When the reaction APTES → SiC9H23NO3(H)* (in which the surface's O-H bond parts, with what it took from the surface in brackets; APTES = (3-aminopropyl)triethoxysilane) on amorphous SiO2 with 4.1 OH per nm² (1.45 nm² cell, gas at 10 Pa) is calculated with transition-state theory on r2SCAN+rVV10 (remark: this method missed its lab check on sticking probabilities; no saddle was found; one patch of a glass that a learned potential made; the product can fall back, so it assumes a further step that takes 1 s; the slab has a lower form), the log10 of the net rate per site in s⁻¹ at 150 °C, ignoring competing reactions is 4.0, the log10 of the net rate per site in s⁻¹ at 250 °C, ignoring competing reactions is 0.2, the log10 of the net rate per site in s⁻¹ at 350 °C, ignoring competing reactions is -2.7 and the log10 of the net rate per site in s⁻¹ at 450 °C, ignoring competing reactions is -4.8.